According to HSE, a defect pair of lanthanum substituting for hafnium and interstitial hydrogen in m-HfO<sub>2</sub> (charge -1, spin 1/2, about C1 symmetry, nucleus: Hf with 7 O at 2.07 to 2.27 Å, 3.15 Å from the atom with the most spin) (remark: hardly checked against measurements for such a metal; this charge is never the stable one; the orbital term is left out, and may be large; the isotropic part lacks core polarization) has an isotropic hyperfine coupling constant of ¹⁷⁷Hf of -19.9 MHz and an axial part (A∥ − A<sub>iso</sub>)/2 of the ¹⁷⁷Hf hyperfine tensor of 6.60 MHz.
At the HISS level, O vacancy in the vicinity of the a-InGaZn<sub>4</sub>O<sub>7</sub>/a-Al<sub>2</sub>O<sub>3</sub> interface (0.2 Å into the amorphous Al2O3 from interface 1, at a site bonded to 1 Al + 1 Ga + 2 Zn, Fermi level at the VBM of amorphous InGaZn4O7, against O2 molecules) (remark: one site in one model; not converged with the cell's size; not checked against measurements) shows a formation energy of the defect with charge q = 0 of 5.30 eV.
According to LAK, MnP-type WP (r2SCAN-optimized geometry with lattice parameters b < a < c) has a Sharvin conductance per unit area through the (001) plane of 0.305 ×10¹⁵ S/m², a Sharvin conductance per unit area through the (100) plane of 0.486 ×10¹⁵ S/m², a Sharvin conductance per unit area through the (010) plane of 0.421 ×10¹⁵ S/m², a Sharvin conductance per unit area through the (110) plane of 0.444 ×10¹⁵ S/m², a Sharvin conductance per unit area through the (101) plane of 0.419 ×10¹⁵ S/m² and a Sharvin conductance per unit area through the (011) plane of 0.410 ×10¹⁵ S/m².
According to r²SCAN ΔSCF on r²SCAN+rVV10 geometries, a surface Si atom (bonded to 3 N, and to O of the adsorbate; 1.4 Å below the adsorbate-free surface's top heavy atom) beside reacted butanal (turned into C4H10NO (with NH2 from the slab, on Si)) on β-Si3N4(0001) with 6.0 NH2 and 6.0 NH per nm² (coverage 0.67 per nm²) (remark: its lab check passed, but had no case like this; other products may be lower) has a Si 2p3/2 core-level binding energy (CLBE, from the surface's pre-adsorption vacuum level, aligned to one measured peak) of 105.07 eV, a silicon 2p3/2 core-electron binding energy shift (ΔCEBE) from the same level in the substrate of 0.40 eV, a ΔBE_initial(Si 2p3/2) vs. substrate peak of 0.18 eV and a final-state contribution to the Si 2p3/2 core-level shift relative to the substrate peak of 0.22 eV.
At the r²SCAN level, a freestanding 1.26 nm thick membrane with (100) surface orientation, made of NiSi<sub>2</sub> [Fm-3m] (9 atomic planes, both outermost planes Si, [001] transport at 300 K) (remark: not checked against measurements) shows a G<sub>ball</sub>/W of 11.8 G₀/nm, a ballistic conductance per unit cross-sectional area of 0.726 ×10¹⁵ S/m², a Sharvin conductance per unit area relative to the bulk value of 1.39 and a conductivity ratio σ/σ<sub>bulk</sub> assuming equal, constant relaxation times of 1.45.
According to HSE06-D3(BJ)//r²SCAN+rVV10 with a ωB97M-V cluster correction, the reaction H(g) + Cl* → HCl(g) (abstraction by a radical) at a surface Si atom on Cl-covered Si(111) (1.15 nm² surface cell) (remark: not checked against measurements) has a pre-reaction adsorption energy, negative when bound of 0.01 eV, a reaction energy from separated reactants to separated products of -0.33 eV, a reaction energy ΔE, separated reactants → adsorbed products (before desorption) of -0.59 eV and a desorption energy of the gaseous product of 0.27 eV.
At the r²SCAN+rVV10 level, the ligand transfer O* + CF4 → O-CF3* + F*, which hands F to a top Al atom (originally bonded to 3 O) on α-Al<sub>2</sub>O<sub>3</sub> (0001), clean surface (1.37 nm² surface cell) (remark: not checked against measurements; other bonds change too) shows a reaction energy with the separated reactants as the zero of energy of -2.52 eV.
According to LAK on r²SCAN geometries, an O atom (bonded to 1 In, 1 Ga and 1 Zn; 3.91 Å from the defect) at interstitial H (charge -1; as a hydroxyl; nearest metals Zn at 2.2 Å, Ga at 2.4 Å, Ga at 2.6 Å, In at 2.7 Å and Ga at 3.1 Å) in InGaZnO<sub>4</sub> with an amorphous structure (remark: such values missed their lab check; a learned potential made the glass; the structure isn't a minimum in HSE06; metals trap two of the electrons, and in HSE06 such forms are almost never as stable as charge +1; includes a lasting rearrangement of the glass) has an electric quadrupole coupling constant C_Q of the O-17 nucleus of 4.01 MHz.
According to r²SCAN+rVV10, the reaction O-H* + Si2Cl6 → O-Si(SiCl3)Cl2* + HCl (first ligand exchange; SiCl3 = trichlorosilyl) on α-cristobalite SiO<sub>2</sub>(101) terminated by 4.9 non-geminal single silanol groups per nm² (1.63 nm² surface cell) has a Si-O bond length of the newly formed bond in the product of 1.60 Å.
At the ωB97X-D3(BJ) level, gaseous InH2(AsH3)⁻ (singlet, anion of: (arsine)dihydridoindium) shows a shortest distance from the central indium atom to a ligand hydrogen atom of 1.886 Å, a center-to-ligand d<sub>max</sub>(In–H) of 1.923 Å, a R_In–As of 2.993 Å, a θ<sub>min</sub>(As–In–H) of 61 deg, a largest arsenic–indium–hydrogen bond angle of 81 deg and a H–In–H angle of 91 deg.
At the HSE06 on r²SCAN geometries level, monoclinic β-Ga<sub>2</sub>O<sub>3</sub> (C2/m) with 8.33% of the Ga atoms replaced by Hf (3.2×10²¹ cm⁻³) (periodically repeated neutral dopants, site with 6 O neighbors, r2SCAN lattice constants of the pristine host, no SOC) (remark: not checked against measurements) shows a dopant scattering strength for electrons 1.74 eV from the band edge at scattering vector 0.87 Å⁻¹, as rms matrix element times cell volume of 19 eV Å³.
At the r²SCAN level, an O atom (bonded to 3 Ga; 3.59 Å from the defect) at interstitial H (charge -1; as H on metal; nearest metals Ga at 1.6 Å, Ga at 1.7 Å, Ga at 2.5 Å, Ga at 2.6 Å and Ga at 3.2 Å) in amorphous Ga2O3 (remark: not checked against measurements; a learned potential made the glass; usually not the lowest form at this charge; without the cell's charged background, about 0.2 eV higher per unit of positive charge; with the core hole its sign may differ) shows an initial-state ΔBE(O 1s) vs. the O mean in the defect-free film of 0.03 eV and an initial-state contribution to the O 1s binding energy shift, referenced to the same atom with no defect present of 0.05 eV.
At the r²SCAN level, nickel substituting for aluminum in AlN (ground-state structure at each charge state q) (remark: not checked against measurements) shows a relaxation volume ΔV<sub>rel</sub> of the 0 charge state of 1.4 Å^3, a biaxial strain coefficient of the formation energy, (001) plane, tensile strain positive, charge state q = 0 of -21 meV/% and a ∂E<sub>form</sub>/∂ε for [100] uniaxial loading with free lateral relaxation, tensile strain positive, charge 0 of -7 meV/%.
At the ωB97X-D3(BJ) level, gaseous InCl3(NMe3)⁺ (doublet, in loosely held pieces, cation of: trichloro(trimethylamine)indium) shows a ZPE correction of 3.366 eV.
According to r²SCAN on HSE06 geometries, interstitial C next to interstitial N in 4H-SiC [P63mc] (4H polytype, charge 0, spin 1/2, about C1 symmetry, nucleus: C with 1 C at 1.43 Å and 3 Si at 1.85 to 1.90 Å, 1.43 Å from the atom with the most spin) (remark: this charge is never the stable one) has a Voronoi atomic spin population ρ of 0.059 electrons.
At the LAK on r²SCAN geometries level, an O atom (bonded to 1 Ga and 2 Zn; 3.29 Å from the defect) at an O vacancy holding one H (charge -1; as H on metal; the missing O was bonded to 4 Zn; nearest metals Zn at 1.6 Å, Zn at 1.8 Å, Zn at 1.9 Å, Zn at 2.1 Å and Zn at 2.9 Å) in amorphous Ga-Zn oxide (Ga:Zn = 1:2) (remark: such values missed their lab check; a learned potential made the glass; it may ionize in a larger cell; metals trap two of the electrons, and in HSE06 such forms are almost never as stable as charge +1) shows an electric quadrupole coupling constant C_Q of the O-17 nucleus of -5.48 MHz.
According to CCSD(T)//ωB97X-D3(BJ), the electron-attachment-induced fragmentation of vapor-phase RuF2Cl into RuF2⁻ and neutral Cl (remark: not checked against measurements) has a 0 K thermochemical limit for the reaction of 0.34 eV.
At the HSE06 on r²SCAN geometries level, slip by 1/2[1-10] on (111) in GaAs [F-43m] (in the shuffle set, under 3% tensile strain along the plane's normal, counting the work against that constant stress) (remark: not checked against measurements; the cell has little or no gap) shows an unstable stacking fault energy γ<sub>usf</sub> with in-plane relaxation also allowed of 1252 mJ/m².
According to ωB97M-V//ωB97X-D3(BJ), gaseous AlH(NHMe) (name: hydrido(methylamido)aluminium) has an E(cation, optimized) − E(cation, neutral geometry) of -0.88 eV and an energy of the optimised anion relative to the vertically formed anion of -0.33 eV.
At the LAK on r²SCAN geometries level, an O atom (bonded to 3 In and 1 Zn; 3.52 Å from the defect) at an O vacancy (charge +2; the missing O was bonded to 4 In; nearest metals In at 2.3 Å, In at 2.4 Å, In at 2.4 Å, In at 2.8 Å and In at 3.4 Å) in amorphous 10:1:1 indium-gallium-zinc oxide (remark: such values missed their lab check; a learned potential made the glass) shows an electric quadrupole coupling constant C_Q of the O-17 nucleus of 2.60 MHz.
At the harmonic transition-state theory on RPBE//rev-vdW-DF2 level, CNH* → NH* + C* on Al/Ir-terminated IrAl(110) shows a log10(k<sub>f</sub>/s⁻¹) at 200 °C of -13.1, a log10(k<sub>f</sub>/s⁻¹) at 300 °C of -8.8, a log10(k<sub>f</sub>/s⁻¹) at 400 °C of -5.8 and a log10 of the reverse rate coefficient in s⁻¹ per surface site at 300 °C, for unit coverages of the reacting species of 4.7.
According to HSE, interstitial H in a stack of orthorhombic Hf0.5Zr0.5O2 between W(001) electrodes with 6.0 more O per nm² (3.1 Å inside the electrode from interface 2, 7.5×10¹³ per cm²) (remark: one site in one model; not checked against measurements) has a defect formation energy for electrons exchanged with the electrode Fermi level, with respect to H<sub>2</sub> molecules of 0.62 eV.
According to r²SCAN+rVV10, the reaction SiMe3(NMe2) → SiMe3* + NMe2* (dissociative adsorption) on clean (111) surface of Cu (0.88 nm² surface cell) (remark: not checked against measurements) has a pre-reaction adsorption energy, negative when bound of -0.93 eV and a reaction energy with the separated reactants as the zero of energy, to the product of -0.45 eV.
At the HSE level, mercury substituting for magnesium in MgO (ground-state structure at each charge state q) (remark: the supercell may bias an open shell's anisotropy; not checked against measurements) shows a gradient of formation energy against tensile biaxial strain, (001) plane, charge +2, p-type limit (E<sub>F</sub> at VBM) of -161 meV/% and a strain derivative of the defect formation energy under uniaxial tension along [110], charge state +2, Fermi level at the VBM of -77 meV/%.